DFT results

Crystal	Case	Functional	Remark	Result
4-layer GaS slab stacked AbbA BaaB AccA CaaC from bottom to top	stacking order: bottom → top, anions: uppercase	optB86b-vdW	not checked against measurements	interlayer distance between the facing atomic planes of layers 1 and 2 from the bottom 3.157 angstrom; interlayer distance between the facing atomic planes of layers 2 and 3 from the bottom 3.118 angstrom; interlayer distance between the facing atomic planes of layers 3 and 4 from the bottom 3.157 angstrom
5-layer stack of InSe in AbbA CaaC BccB CaaC AbbA stacking	stacking order: bottom → top, anions: uppercase	r2SCAN+rVV10	-	interlayer distance between the facing atomic planes of layers 1 and 2 from the bottom 3.124 angstrom; interlayer distance between the facing atomic planes of layers 2 and 3 from the bottom 3.115 angstrom; interlayer distance between the facing atomic planes of layers 3 and 4 from the bottom 3.115 angstrom; interlayer distance between the facing atomic planes of layers 4 and 5 from the bottom 3.124 angstrom
a 6-layer stack of WSe2 in AbA BcB AbA BcB CaC BcB stacking	sites lettered from the bottom, anions in capitals	LDA	not checked against measurements	interlayer distance between the facing atomic planes of layers 1 and 2 from the bottom 3.076 angstrom; interlayer distance between the facing atomic planes of layers 2 and 3 from the bottom 3.087 angstrom; interlayer distance between the facing atomic planes of layers 3 and 4 from the bottom 3.089 angstrom; interlayer distance between the facing atomic planes of layers 4 and 5 from the bottom 3.086 angstrom; interlayer distance between the facing atomic planes of layers 5 and 6 from the bottom 3.076 angstrom